| crystal | symmetry | system | functional | remark | result | experimental value |
|---|---|---|---|---|---|---|
| MgCdSSe | P3m1 | -2.4% biaxial strain in the (10-10) plane | PBE | - | lowest q = 0 optical phonon frequency ν_opt (minus sign if imaginary) 53.72 cm-1; ⟨ε_∞⟩ 5.460; long-wavelength refractive index n_∞ averaged over polarisation directions 2.337 | - |
| Ru2GeSi | P21 | - | PBEsol | - | lowest q = 0 optical phonon frequency ν_opt (minus sign if imaginary) 135.7 cm-1 | - |
| Ba2SrTi3O9 | Pmm2 | +2% uniaxial strain along [010] | MACE-MPA-0 (machine-learned potential) | - | lowest q = 0 optical phonon frequency ν_opt (minus sign if imaginary) -209.2 cm-1 | - |
| hexagonal lead sulfide (PbS) | #186 | - | rev-vdW-DF2 | - | lowest q = 0 optical phonon frequency ν_opt (minus sign if imaginary) 32.98 cm-1 | - |
| 4H-germanium | - | - | PBEsol | doubtful: the k-mesh, or the interpolation on it, may be too coarse | lowest q = 0 optical phonon frequency ν_opt (minus sign if imaginary) 46.95 cm-1 | - |
| tetragonal Ti2SnBaO6 | #99 | - | SevenNet-0+D3(BJ) (machine-learned potential) | doubtful: it relaxed to a cell whose proportions differ from the given one's by over 8% | lowest q = 0 optical phonon frequency ν_opt (minus sign if imaginary) -110.8 cm-1 | - |
| Ge7Si | P3m1 | +2% biaxial strain in the (0001) plane | PBEsol | - | lowest q = 0 optical phonon frequency ν_opt (minus sign if imaginary) 49.03 cm-1 | - |
| hexagonal molybdenum phosphide | - | biaxial ε_∥ = -2%, (10-10) plane | PET-OMAD-S (machine-learned potential) | - | lowest q = 0 optical phonon frequency ν_opt (minus sign if imaginary) 413.5 cm-1 | - |
| ScCl3 | P63/m | - | PBEsol | - | lowest q = 0 optical phonon frequency ν_opt (minus sign if imaginary) 41.51 cm-1; ⟨ε_∞⟩ 3.319; long-wavelength refractive index n_∞ averaged over polarisation directions 1.822; birefringence Δn (n_e − n_o) 0.364 | - |
| Ti2CdPb | Pmmm | -1.5% biaxial strain in the (001) plane | WC | - | lowest q = 0 optical phonon frequency ν_opt (minus sign if imaginary) 73.42 cm-1 | - |
| trigonal ordered CdS0.5Se0.5 | #156 | biaxial ε_∥ = +3%, (11-20) plane | PBEsol | - | lowest q = 0 optical phonon frequency ν_opt (minus sign if imaginary) 40.83 cm-1 | - |
| monoclinic TaNb2TiO8 | #6 | - | SevenNet-l3i5 (machine-learned potential) | - | lowest q = 0 optical phonon frequency ν_opt (minus sign if imaginary) 72.67 cm-1 | - |
| cubic lithium zinc nitride (LiZnN) | #216 | +1.6% equibiaxial strain in (110), other strain components zero | PBE+D3 | - | lowest q = 0 optical phonon frequency ν_opt (minus sign if imaginary) 300.9 cm-1 | - |
| trigonal ordered Ge0.25Si0.75 | #156 | biaxial ε_∥ = +3%, (0001) plane | r2SCAN | - | lowest q = 0 optical phonon frequency ν_opt (minus sign if imaginary) 92.15 cm-1 | - |
| orthorhombic CuInO | #39 | - | SevenNet-0 (machine-learned potential) | - | lowest q = 0 optical phonon frequency ν_opt (minus sign if imaginary) -32.33 cm-1 | - |
| trigonal magnesium phosphide (Mg3P2) | #164 | biaxial ε_∥ = +1%, (0001) plane | PBEsol | - | lowest q = 0 optical phonon frequency ν_opt (minus sign if imaginary) 155.7 cm-1; ⟨ε_∞⟩ 9.381; long-wavelength refractive index n_∞ averaged over polarisation directions 3.063 | - |
| trigonal ordered Ga0.5Al0.5As0.5Sb0.5 | #156 | P = 0.5 GPa | PBEsol | - | lowest q = 0 optical phonon frequency ν_opt (minus sign if imaginary) 45.51 cm-1 | - |
| hexagonal SbBN2 | #187 | - | rVV10 | - | lowest q = 0 optical phonon frequency ν_opt (minus sign if imaginary) -228.4 cm-1 | - |
| AuCu3-type ThSn3 | Pm-3m | -1% biaxial strain in the (001) plane | PBEsol | - | lowest q = 0 optical phonon frequency ν_opt (minus sign if imaginary) 77.37 cm-1 | - |
| rhombohedral ordered Ga0.5Al0.5P0.5Sb0.5 | #160 | - | PET-OMAD-S (machine-learned potential) | - | lowest q = 0 optical phonon frequency ν_opt (minus sign if imaginary) 57.99 cm-1 | - |
| Pt2ZnAg | P4/mmm | -3% biaxial strain in the (001) plane | PBEsol | - | lowest q = 0 optical phonon frequency ν_opt (minus sign if imaginary) 98.42 cm-1 | - |
| cubic ordered CdTe0.25S0.75 | #215 | uniaxially strained by +1.6% along [111] | PBEsol | - | lowest q = 0 optical phonon frequency ν_opt (minus sign if imaginary) 46.03 cm-1 | - |
| WS2 | - | sheet, -0.8% biaxial strain in its plane | PBE | - | lowest q = 0 optical phonon frequency ν_opt (minus sign if imaginary) 289.1 cm-1 | - |
| TiPd3 | Pm-3m | on the lattice of TiRh3 | PBEsol | - | lowest q = 0 optical phonon frequency ν_opt (minus sign if imaginary) 161.2 cm-1 | - |
| tetragonal Al2LuScO6 | #121 | - | MACE-MPA-0+D3(BJ) (machine-learned potential) | - | lowest q = 0 optical phonon frequency ν_opt (minus sign if imaginary) -261.7 cm-1 | - |
| HfO2 | Pnma | - | PBE | - | lowest q = 0 optical phonon frequency ν_opt (minus sign if imaginary) 15.91 cm-1; ⟨ε_∞⟩ 2.995; long-wavelength refractive index n_∞ averaged over polarisation directions 1.731 | HfO2 (phase not stated): electronic permittivity 4 (refractive index squared), refractive index 1.95 (infrared) |
| trigonal Y2GaH9 | #164 | - | PET-OMat-S (machine-learned potential) | - | lowest q = 0 optical phonon frequency ν_opt (minus sign if imaginary) -291.1 cm-1 | - |
| hexagonal ordered W0.5Mo0.5S2 | #187 | uniaxially strained by -2% along [11-20] | GFN1-xTB (tight binding) | doubtful: it relaxed to a cell whose proportions differ from the given one's by over 8% | lowest q = 0 optical phonon frequency ν_opt (minus sign if imaginary) 22.05 cm-1 | - |
| hexagonal In3ScC3 | #194 | - | PET-OMat-S (machine-learned potential) | - | lowest q = 0 optical phonon frequency ν_opt (minus sign if imaginary) 44.23 cm-1 | - |
| TiSTe | - | 2D sheet, in-plane ε_xx = ε_yy = +2% | PBE | - | lowest q = 0 optical phonon frequency ν_opt (minus sign if imaginary) 109.6 cm-1 | - |
| trigonal Te | P3121 | +2% biaxial strain in the (0001) plane | PBEsol | - | lowest q = 0 optical phonon frequency ν_opt (minus sign if imaginary) 82.56 cm-1 | - |
| Al4SbPAs2 | Pm | +0.75% uniaxial strain along [001] | PBEsol | - | lowest q = 0 optical phonon frequency ν_opt (minus sign if imaginary) 52.67 cm-1 | - |